- monoclinic W2MoCo2Ni7 (C2/m), -3% equibiaxial strain in (010): r2SCAN longest W bond length in the first coordination shell 2.604 Å, ε⊥ (normal to the (010) plane) 3.635 %